trigonal ordered ZrS1.5Se0.5 in #164; HSE06+D3(BJ); energy of formation: -1.8 eV/atom
tetragonal BeZnS2 in #122; r2SCAN-L; theoretical smallest direct gap: 3.455 eV